{"formula": "Ag4Al7GaNa4O16", "sg": "P1, no. 1", "case": "(010) facet", "xc": "r²SCAN", "surface energy γ [J/m2]": 1.25}